First-principles data

r²SCAN+rVV10 run on kesterite CCdTS (102) (remark: may be polar) finished: specific surface energy = 0.7 J m-2
r2SCAN run on MnRu3Ga4 in R-3m finished: shear modulus μ = 85 GPa, Young modulus = 223 GPa
r2SCAN run on CaGa3Si in I4mm finished: net magnetic moment μ = 0.0 μB/atom
r2SCAN run on Sc2Hf7N10 in P-1 finished: mass density = 10.78 g/cc, formation energy with respect to competing phases = 1 meV per atom, cohesion energy = 7.32 eV atom⁻¹, N(E_F) = 0.18 per eV per atom
PBEsol run on RbLi11TaSb3S16 in P-1 finished: V/N = 23 Å3/atom
r2SCAN run on Co8Pt16BP3 in P4/mmm finished: largest atomic magnetic moment = 2.34 Bohr magnetons, magnetization = 0.58 T, Fermi-level spin polarization magnitude = 38 %, E(lowest non-FM order) − E(FM) = 37 meV per magnetic atom
r2SCAN run on KHf2S4 in Pmmn finished: mass density = 4.91 g/cc, formation energy with respect to competing phases = -26 meV per atom, cohesion energy = 5.46 eV atom⁻¹, N(E_F) = 0.32 per eV per atom
r²SCAN+rVV10 run on GeS2 (germanium(IV) sulfide) in I2_12_12_1, (011) surface plane finished: specific surface energy = 0.2 J m-2